Simulation summary

LDA predicts that ordered In1.5Ga0.5STe2 in P1, triclinic (remark: doubtful: it includes the strain energy of another functional's geometry) has a mixing energy relative to Ga2STe2 and In2STe2 in the Cc structure of 2.558 meV atom⁻¹.
LDA gives InGaSTe2 in Cc (remark: doubtful: it includes the strain energy of another functional's geometry) a mixing energy relative to Ga2STe2 and In2STe2 in the Cc structure of 2.385 meV atom⁻¹.